H3O⁺-assisted cleavage of the Si–N bond of Si(OH)2F-NHSiH3 (a Si3N4 model cluster) by HF in water, associative route in 1 M pre-associated etchant with 3 extra explicit solvent waters | ωB97M-V/C-PCM//B3LYP-D4 (remark: this method missed its lab check) | ΔG of the reactant complex vs. separated reactants (25 °C): 19.0 kJ mol⁻¹
the aqueous cleavage of the Si-N bond of SiF2-NH in the ring SiF2NH(SiH2NH)3 (a cluster model of silicon nitride) by water (helped by H3PO4), 3 further explicit waters, etchant at 1 mol/L, associative path | LC-ωPBE-D3(BJ)/SMD//B3LYP-D4 (remark: this method missed its lab check) | ΔG of the reactant complex vs. separated reactants (25 °C): 21.9 kJ mol⁻¹ | ΔG‡(TS1) vs. separated reactants (Si–O formation, 25 °C): 31.3 kJ mol⁻¹ | G_rel of the 1st intermediate (adduct, T = 25 °C, referenced to separated reactants): 10.5 kJ mol⁻¹ | relative Gibbs energy of TS2 (hydrogen transfer, 25 °C, separated reactants as zero): 14.9 kJ mol⁻¹ | free energy of intermediate 2 (an adduct) with respect to the isolated reactants at 25 °C: -2.1 kJ mol⁻¹ | ΔG(TS3, Si–O formation) vs. separated reactants at 25 °C: 27.2 kJ mol⁻¹
the aqueous cleavage of the Ge-H bond of GeH2(GeH3)-H (a cluster model of germanium) by HF with H3O⁺, 3 further explicit waters, etchant at 1 mol/L, its parts already together, direct path with no adduct | PBE0-D3(BJ)/SMD//B3LYP-D4 (remark: this method missed its lab check) | ΔG of the reactant complex vs. separated reactants (25 °C): 27.3 kJ mol⁻¹ | ΔG(separated reactants → TS) at 25 °C for Ge–H rupture accompanied by Ge–F formation and 3 H transfers: 130.0 kJ mol⁻¹ | G_rel of the product complex (25 °C, reference: infinitely separated reactants): 18.7 kJ mol⁻¹
the aqueous cleavage of the Si-O bond of Si(OH)F2-OSiH3 (a cluster model of SiO2) by acid hydrolysis with H3O⁺, 2 further explicit waters, etchant at 1 mol/L, associative path | PBE0-D3(BJ)/SMD//B3LYP-D4 (remark: this method missed its lab check; probably too high, as the hydronium must stay beside the bond) | ΔG of the reactant complex vs. separated reactants (25 °C): 22.7 kJ mol⁻¹ | ΔG‡(TS1) vs. separated reactants (Si–O formation, 25 °C): 59.3 kJ mol⁻¹ | G_rel of the 1st intermediate (adduct, T = 25 °C, referenced to separated reactants): 52.7 kJ mol⁻¹ | relative Gibbs energy of TS2 (hydrogen transfer, 25 °C, separated reactants as zero): 75.9 kJ mol⁻¹ | free energy of intermediate 2 (an adduct) with respect to the isolated reactants at 25 °C: 71.0 kJ mol⁻¹ | Gibbs free energy of TS3 (H transfer) relative to the separated reactants at 25 °C: 74.2 kJ mol⁻¹
cleavage of the In–O bond by aqueous Cl⁻ in the In(OH)2(H2O)-OIn(OH)2(H2O) cluster model of In2O3, 3 extra explicit H2O, [etchant] = 1 M, incoming ligand coordinates to the metal first | PBE0-D3(BJ)/SMD//B3LYP-D4 (remark: this method missed its lab check; includes the metal's uptake of water; the metal may hold too few waters; forms with a further bridge, which can be much lower, were left out) | ΔG of the reactant complex vs. separated reactants (25 °C): -30.7 kJ mol⁻¹ | ΔG‡(TS1) vs. separated reactants (In–Cl formation, 25 °C): -20.8 kJ mol⁻¹ | free energy at 25 °C of the intermediate with the bond unbroken and a new non-aqua ligand on the metal centre, relative to the isolated reactants: -47.3 kJ mol⁻¹ | G(TS2) − G(separated reactants) for the In–O bond-breaking step at 25 °C: -12.0 kJ mol⁻¹
Si-Si bond oxidation by peracetic acid in water (Si cluster model SiF3-SiH2SiH3), 3 more waters included explicitly, 1 mol dm⁻³ etchant, oxidation proceeds stepwise | ωB97M-V/SMD//B3LYP-D4 (remark: this method missed its lab check) | ΔG of the reactant complex vs. separated reactants (25 °C): 23.8 kJ mol⁻¹ | G(TS1) − G(separated reactants) for Si–O bond formation with H transfer at 25 °C: 31.4 kJ mol⁻¹ | ΔG(separated reactants → intermediate adduct) at 25 °C: 25.4 kJ mol⁻¹ | ΔG_TS2 relative to the separated reactants, 2 Si-O bond formations with Si-Si and O-O scission, 25 °C: 47.3 kJ mol⁻¹ | G_rel of the product complex (25 °C, reference: infinitely separated reactants): -519.9 kJ mol⁻¹
the aqueous cleavage of the Si-O bond of Si(C(CH3)3)(OH)2-OSiH3 (a cluster model of a low-k film or a silane's monolayer) by HF, 3 further explicit waters, etchant at 1 mol/L, associative path | ωB97M-V/C-PCM//B3LYP-D4 (remark: this method missed its lab check) | ΔG of the reactant complex vs. separated reactants (25 °C): 19.9 kJ mol⁻¹ | G(TS1) − G(separated reactants) for Si–F bond formation with H transfer at 25 °C: 85.7 kJ mol⁻¹ | G_rel of the 1st intermediate (adduct, T = 25 °C, referenced to separated reactants): 80.0 kJ mol⁻¹ | free energy of intermediate 2 (an adduct) with respect to the isolated reactants at 25 °C: 55.9 kJ mol⁻¹ | G_rel of the product complex (25 °C, reference: infinitely separated reactants): 6.0 kJ mol⁻¹
aqueous-phase attack of the HF2⁻ ion that cleaves the Si–N bond of Si(OH)3-NHSiH3 (a cluster representing silicon nitride), associative attack at 1 molar etchant, with 6 more water molecules included explicitly | ωB97M-V/SMD//B3LYP-D4 (remark: this method missed its lab check) | ΔG of the reactant complex vs. separated reactants (25 °C): 18.3 kJ mol⁻¹ | ΔG‡(TS1) vs. separated reactants (Si–F formation, 25 °C): 54.4 kJ mol⁻¹ | ΔG(separated reactants → intermediate adduct) at 25 °C: 1.6 kJ mol⁻¹ | G(TS2) − G(separated reactants) for the Si–N bond-breaking step at 25 °C: 3.3 kJ mol⁻¹ | G_rel of the product complex (25 °C, reference: infinitely separated reactants): -23.7 kJ mol⁻¹
water-phase oxidation of Si-Si in the silicon model cluster SiH(SiH3)2-SiH3 by H2O2 with the H3O⁺ cation, 3 more explicit waters, c(etchant) = 1 mol/L, etchant preassembled, oxidation in one step | ωB97M-V/SMD//B3LYP-D4 (remark: this method missed its lab check) | ΔG of the reactant complex vs. separated reactants (25 °C): 26.5 kJ mol⁻¹ | transition-state Gibbs free energy relative to separated reactants, formation of 2 Si-O bonds with Si-Si and O-O cleavage and 3 H transfers at 25 °C: 134.2 kJ mol⁻¹
Al-N bond cleavage of Al(OH)2(H2O)-NHAl(OH)2(H2O) by aqueous H2O2 on a path conserving the O-O bond of H2O2, with Al(OH)2(H2O)-NHAl(OH)2(H2O) a cluster model of AlN, 3 extra explicit H2O, [etchant] = 1 M, incoming ligand coordinates to the metal first | DLPNO-CCSD(T)/CBS//B3LYP-D4 plus ωB97M-V/SMD solvation (remark: this method missed its lab check; includes the metal's uptake of water; the metal may hold too few waters; forms with a further bridge, which can be much lower, were left out) | ΔG of the reactant complex vs. separated reactants (25 °C): -5.8 kJ mol⁻¹ | first transition-state Gibbs energy referenced to infinitely separated reactants (aluminum–oxygen bond formation and 2 hydrogen transfers, 25 °C): 48.2 kJ mol⁻¹ | free energy at 25 °C of the intermediate with the bond unbroken and a new non-aqua ligand on the metal centre, relative to the isolated reactants: 5.5 kJ mol⁻¹ | ΔG_TS2 (Al-N breaking + H transfer, T = 25 °C, relative to the free reactants): 62.1 kJ mol⁻¹ | G_rel of the product complex (25 °C, reference: infinitely separated reactants): -39.3 kJ mol⁻¹
aqueous cleavage of the Sn-O bond of Sn(CH3)2(OH)-OSn(OH)2CH3 (a cluster model of a tin-oxo resist) by water, pure-water hydrolysis, 3 explicit water molecules added | r2SCAN-D4/SMD//B3LYP-D4 (remark: this method missed its lab check; includes the metal's uptake of water; the metal may hold too few waters; forms with a further bridge, which can be much lower, were left out) | ΔG of the reactant complex vs. separated reactants (25 °C): -11.2 kJ mol⁻¹ | G_rel of the product complex (25 °C, reference: infinitely separated reactants): -3.7 kJ mol⁻¹
aqueous-phase scission of the tantalum–oxygen bond in TaO(OH)2-OTaO(OH)2 (a molecular model for Ta2O5) by the H2PO4⁻ ion, 3 extra explicit H2O, [etchant] = 1 M, incoming ligand coordinates to the metal first | r2SCAN-D4/SMD//B3LYP-D4 (remark: this method missed its lab check; includes the metal's uptake of water; the metal may hold too few waters; forms with a further bridge, which can be much lower, were left out) | ΔG of the reactant complex vs. separated reactants (25 °C): -85.4 kJ mol⁻¹ | ΔG‡(TS1) vs. separated reactants (Ta–O formation, 25 °C): -67.1 kJ mol⁻¹ | Gibbs energy change at 25 °C from the separated reactants to the first intermediate (bond uncleaved, metal bearing a new group other than water): -117.4 kJ mol⁻¹ | relative Gibbs energy of TS2 (hydrogen transfer, 25 °C, separated reactants as zero): -100.5 kJ mol⁻¹ | relative free energy of the bond-intact second intermediate bearing a new non-aqua ligand on the metal (25 °C, sum of isolated reactants set to zero): -99.7 kJ mol⁻¹ | free energy of the third transition state (Ta-O bond breaking) with respect to the isolated reactants at 25 °C: -66.5 kJ mol⁻¹
water attack on cluster-modeled SiGe (Ge(SiH3)(OH)2-SiH3) with Ge-Si bond rupture in aqueous solution, no added explicit waters, c(etchant) = 1 mol dm⁻³, adduct-free direct pathway | PBE0-D3(BJ)/SMD//B3LYP-D4 (remark: this method missed its lab check) | ΔG of the reactant complex vs. separated reactants (25 °C): 9.4 kJ mol⁻¹ | Gibbs energy of activation Δ‡G at 25 °C referenced to the separated reactants (Ge–O bond making, Ge–Si bond breaking, hydrogen transfer): 176.7 kJ mol⁻¹ | G_rel of the product complex (25 °C, reference: infinitely separated reactants): -2.4 kJ mol⁻¹
Ge–H bond scission by NH2O⁻(aq) in the SiGe model cluster GeH(SiH3)2–H, with 3 extra water molecules treated explicitly, 1 mol L⁻¹ etchant, direct pathway involving no adduct | r2SCAN-D4/SMD//B3LYP-D4 (remark: this method missed its lab check) | ΔG of the reactant complex vs. separated reactants (25 °C): 27.7 kJ mol⁻¹ | ΔG(separated reactants → TS) at 25 °C for Ge–H rupture accompanied by Ge–O formation and 2 H transfers: 112.8 kJ mol⁻¹ | G_rel of the product complex (25 °C, reference: infinitely separated reactants): 26.2 kJ mol⁻¹
aqueous-phase scission of the silicon–germanium bond in Si(GeH3)(OH)2-GeH3 (a molecular model for SiGe) by the OH⁻ ion, no extra explicit H2O, [etchant] = 1 M, associative mechanism | ωB97M-V/C-PCM//B3LYP-D4 (remark: this method missed its lab check; with so few waters the separated reactants lie too high, so the etchant seems too reactive) | ΔG of the reactant complex vs. separated reactants (25 °C): -80.4 kJ mol⁻¹ | G(TS1) − G(separated reactants) for Si–O bond formation with H transfer at 25 °C: -31.2 kJ mol⁻¹ | G_rel of the 1st intermediate (adduct, T = 25 °C, referenced to separated reactants): -90.4 kJ mol⁻¹ | Gibbs free energy of the second intermediate (bond cleaved, new group on the central atom) relative to the separated reactants at 25 °C: -131.2 kJ mol⁻¹ | Gibbs free energy of TS3 (H transfer) relative to the separated reactants at 25 °C: -111.0 kJ mol⁻¹ | G_rel of the product complex (25 °C, reference: infinitely separated reactants): -155.3 kJ mol⁻¹
the aqueous cleavage of the Si-O bond of Si(CH2OH)(OH)2-OSiH3 (a cluster model of a low-k film or a silane's monolayer) by HF, 3 further explicit waters, etchant at 1 mol/L, associative path | PBE0-D3(BJ)/SMD//B3LYP-D4 (remark: this method missed its lab check) | ΔG of the reactant complex vs. separated reactants (25 °C): 13.9 kJ mol⁻¹ | ΔG‡(TS1) vs. separated reactants (Si–F formation, 25 °C): 49.6 kJ mol⁻¹ | G_rel of the 1st intermediate (adduct, T = 25 °C, referenced to separated reactants): 38.6 kJ mol⁻¹ | ΔG(TS2, 2 H transfers) vs. separated reactants at 25 °C: 38.5 kJ mol⁻¹ | free energy of intermediate 2 (an adduct) with respect to the isolated reactants at 25 °C: 38.3 kJ mol⁻¹ | free energy of the third transition state (Si-O bond breaking) with respect to the isolated reactants at 25 °C: 42.9 kJ mol⁻¹
aqueous oxidation of the Si-Si bond of SiH(NH2)2-SiH3 (a cluster model of silicon-rich nitride) by peracetic acid, 3 more waters included explicitly, 1 mol dm⁻³ etchant, oxidation proceeds stepwise | PBE0-D3(BJ)/SMD//B3LYP-D4 (remark: this method missed its lab check) | ΔG of the reactant complex vs. separated reactants (25 °C): 18.5 kJ mol⁻¹ | ΔG‡(TS1) vs. separated reactants (Si–O formation, 25 °C): 32.2 kJ mol⁻¹ | ΔG(separated reactants → intermediate adduct) at 25 °C: -18.7 kJ mol⁻¹ | ΔG_TS2 relative to the separated reactants, 2 Si-O bond formations with Si-Si and O-O scission, 25 °C: -2.1 kJ mol⁻¹ | G_rel of the product complex (25 °C, reference: infinitely separated reactants): -570.8 kJ mol⁻¹
wet-etch step cleaving the Si-H bond of Si(GeH3)3-H (SiGe cluster model) with HF and H3O⁺ in water, direct reaction with 1 M pre-associated etchant without forming an adduct, 3 extra explicit solvent waters | PBE0-D3(BJ)/SMD//B3LYP-D4 (remark: this method missed its lab check) | ΔG of the reactant complex vs. separated reactants (25 °C): 27.0 kJ mol⁻¹ | ΔG(separated reactants → TS) at 25 °C for Si–H rupture accompanied by Si–F formation and 3 H transfers: 108.6 kJ mol⁻¹ | G_rel of the product complex (25 °C, reference: infinitely separated reactants): -20.0 kJ mol⁻¹
aqueous cleavage of the Si-H bond of SiH(NH2)2-H (a cluster model of hydrogen-rich nitride or polysilazane) by water, associative pathway in pure water, 3 extra explicit H2O | LC-ωPBE-D3(BJ)/SMD//B3LYP-D4 (remark: this method missed its lab check) | ΔG of the reactant complex vs. separated reactants (25 °C): 14.8 kJ mol⁻¹ | G(TS1) − G(separated reactants) for Si–O bond formation with H transfer at 25 °C: 66.4 kJ mol⁻¹ | G_rel of the 1st intermediate (adduct, T = 25 °C, referenced to separated reactants): 46.0 kJ mol⁻¹ | free energy of intermediate 2 (an adduct) with respect to the isolated reactants at 25 °C: -14.8 kJ mol⁻¹ | G(TS3, 2 H transfers) − ΣG(isolated reactants) at 25 °C: 15.1 kJ mol⁻¹ | Gibbs free energy change for forming the third intermediate (adduct) from the isolated reactants at 25 °C: -35.9 kJ mol⁻¹
SnF3-OSi(OH)3 + HF2⁻ reaction in water (Sn–O bond breaking, Sn silicate cluster model), 3 extra explicit H2O, [etchant] = 1 M, incoming ligand coordinates to the metal first | ωB97M-V/C-PCM//B3LYP-D4 (remark: this method missed its lab check; includes the metal's uptake of water; the metal may hold too few waters; forms with a further bridge, which can be much lower, were left out) | ΔG of the reactant complex vs. separated reactants (25 °C): -148.3 kJ mol⁻¹ | ΔG‡(TS1) vs. separated reactants (Sn–F formation, 25 °C): -102.9 kJ mol⁻¹ | Gibbs energy change at 25 °C from the separated reactants to the first intermediate (bond uncleaved, metal bearing a new group other than water): -167.0 kJ mol⁻¹ | ΔG‡ of TS2 (Sn–F bond making with H transfer, 25 °C) measured from the separated reactants: -108.9 kJ mol⁻¹ | relative free energy of the bond-intact second intermediate bearing a new non-aqua ligand on the metal (25 °C, sum of isolated reactants set to zero): -167.4 kJ mol⁻¹ | G(TS3, 2 H transfers) − ΣG(isolated reactants) at 25 °C: -173.7 kJ mol⁻¹
water attack on cluster-modeled ZrO2 (Zr(OH)3-OZr(OH)3) with Zr-O bond rupture in aqueous solution, no additional explicit waters, 1 M etchant, hydrolysis path | ωB97M-V/SMD//B3LYP-D4 (remark: this method missed its lab check; includes the metal's uptake of water; the metal may hold too few waters; forms with a further bridge, which can be much lower, were left out) | ΔG of the reactant complex vs. separated reactants (25 °C): -16.3 kJ mol⁻¹ | free energy barrier to Zr–O bond breaking measured from the isolated reactants at 25 °C: 38.1 kJ mol⁻¹ | G_rel of the product complex (25 °C, reference: infinitely separated reactants): 32.6 kJ mol⁻¹
the aqueous cleavage of the Si-Ge bond of SiH(GeH3)(OH)-GeH3 (a cluster model of SiGe) by NH2O⁻, 3 further explicit waters, etchant at 1 mol/L, associative path | LC-ωPBE-D3(BJ)/SMD//B3LYP-D4 (remark: this method missed its lab check) | ΔG of the reactant complex vs. separated reactants (25 °C): -23.6 kJ mol⁻¹ | G(TS1) − G(separated reactants) for Si–O bond formation with H transfer at 25 °C: 16.7 kJ mol⁻¹ | G_rel of the 1st intermediate (adduct, T = 25 °C, referenced to separated reactants): -0.8 kJ mol⁻¹ | G(TS2) − G(separated reactants) for the Si–Ge bond-breaking step at 25 °C: 10.9 kJ mol⁻¹ | Gibbs free energy of the second intermediate (bond cleaved, new group on the central atom) relative to the separated reactants at 25 °C: -5.5 kJ mol⁻¹ | Gibbs free energy of TS3 (H transfer) relative to the separated reactants at 25 °C: -0.6 kJ mol⁻¹
Si–N bond-breaking reaction of Si(NHSiH3)(NH2)2-NH2 (a cluster representing silicon nitride) with HF and HCl in water, associative route in 1 M pre-associated etchant with 3 extra explicit solvent waters | ωB97M-V/SMD//B3LYP-D4 (remark: this method missed its lab check) | ΔG of the reactant complex vs. separated reactants (25 °C): -37.8 kJ mol⁻¹ | ΔG‡(TS1) vs. separated reactants (Si–O formation, 25 °C): -23.3 kJ mol⁻¹ | G_rel of the 1st intermediate (adduct, T = 25 °C, referenced to separated reactants): -47.6 kJ mol⁻¹ | free energy of intermediate 2 (an adduct) with respect to the isolated reactants at 25 °C: -51.8 kJ mol⁻¹ | Gibbs free energy change for forming the third intermediate (adduct) from the isolated reactants at 25 °C: -90.0 kJ mol⁻¹ | Gibbs free energy of the fourth intermediate (adduct) relative to the separated reactants at 25 °C: -90.0 kJ mol⁻¹
Si-Si bond cleavage in SiH2(SiH3)-SiH3 (a cluster model of silicon) by HF2⁻ in aqueous solution, associative attack at 1 molar etchant, with 2 more water molecules included explicitly | ωB97M-V/C-PCM//B3LYP-D4 (remark: this method missed its lab check) | ΔG of the reactant complex vs. separated reactants (25 °C): 35.3 kJ mol⁻¹ | ΔG‡(TS1) vs. separated reactants (Si–F formation, 25 °C): 68.3 kJ mol⁻¹ | G_rel of the 1st intermediate (adduct, T = 25 °C, referenced to separated reactants): 61.3 kJ mol⁻¹ | Gibbs free energy of the second intermediate (bond cleaved, new group on the central atom) relative to the separated reactants at 25 °C: 97.2 kJ mol⁻¹ | free-energy change from the separated reactants to the third transition state at 25 °C (formation of the Si-O bond and transfer of 2 H): 94.9 kJ mol⁻¹ | G_rel of the product complex (25 °C, reference: infinitely separated reactants): -66.4 kJ mol⁻¹
the aqueous cleavage of the Si-N bond of Si(OH)3-NHSiH3 (a cluster model of silicon nitride) by F⁻, 2 further explicit waters, etchant at 1 mol/L, associative path | ωB97M-V/C-PCM//B3LYP-D4 (remark: this method missed its lab check) | ΔG of the reactant complex vs. separated reactants (25 °C): -6.0 kJ mol⁻¹ | ΔG‡(TS1) vs. separated reactants (Si–F formation, 25 °C): 18.1 kJ mol⁻¹ | G_rel of the 1st intermediate (adduct, T = 25 °C, referenced to separated reactants): 7.8 kJ mol⁻¹ | relative Gibbs energy of TS2 (hydrogen transfer, 25 °C, separated reactants as zero): 49.0 kJ mol⁻¹ | free energy of intermediate 2 (an adduct) with respect to the isolated reactants at 25 °C: 49.1 kJ mol⁻¹ | Gibbs free energy change for forming the third intermediate (adduct) from the isolated reactants at 25 °C: 37.9 kJ mol⁻¹
hydrolysis of the Si–F bond in Si(SiH3)3–F (a cluster model of halogen-etched silicon) in aqueous solution, no added explicit waters, c(etchant) = 1 mol dm⁻³, adduct-free direct pathway | PBE0-D3(BJ)/SMD//B3LYP-D4 (remark: this method missed its lab check) | ΔG of the reactant complex vs. separated reactants (25 °C): 17.6 kJ mol⁻¹ | Gibbs energy of activation Δ‡G at 25 °C referenced to the separated reactants (Si–O bond making, Si–F bond breaking, hydrogen transfer): 130.2 kJ mol⁻¹ | G_rel of the product complex (25 °C, reference: infinitely separated reactants): 30.1 kJ mol⁻¹
the aqueous cleavage of the Hf-O bond of Hf(OH)3-OHf(OH)3 (a cluster model of HfO2) by HF, 2 further explicit waters, etchant at 1 mol/L, a path on which the metal first binds the new group | ωB97M-V/C-PCM//B3LYP-D4 (remark: this method missed its lab check; includes the metal's uptake of water; the metal may hold too few waters; forms with a further bridge, which can be much lower, were left out) | ΔG of the reactant complex vs. separated reactants (25 °C): -78.7 kJ mol⁻¹ | G(TS1) − G(separated reactants) for Hf–F bond formation with H transfer at 25 °C: -63.1 kJ mol⁻¹ | free energy at 25 °C of the intermediate with the bond unbroken and a new non-aqua ligand on the metal centre, relative to the isolated reactants: -161.6 kJ mol⁻¹ | G(TS2) − G(separated reactants) for the Hf–O bond-breaking step at 25 °C: -82.0 kJ mol⁻¹ | G_rel of the product complex (25 °C, reference: infinitely separated reactants): -92.8 kJ mol⁻¹
the aqueous cleavage of the Si-O bond of Si(OH)3-OTi(OH)3 (a cluster model of a silicate of Ti) by H3PO4, 3 further explicit waters, etchant at 1 mol/L, associative path | PBE0-D3(BJ)/SMD//B3LYP-D4 (remark: this method missed its lab check; includes the metal's uptake of water; the metal may hold too few waters; forms with a further bridge, which can be much lower, were left out) | ΔG of the reactant complex vs. separated reactants (25 °C): -15.0 kJ mol⁻¹ | ΔG‡(TS1) vs. separated reactants (Si–O formation, 25 °C): 31.8 kJ mol⁻¹ | ΔG(separated reactants → intermediate adduct) at 25 °C: 27.0 kJ mol⁻¹ | G(TS2) − G(separated reactants) for the Si–O bond-breaking step at 25 °C: 50.1 kJ mol⁻¹ | G_rel of the product complex (25 °C, reference: infinitely separated reactants): 7.9 kJ mol⁻¹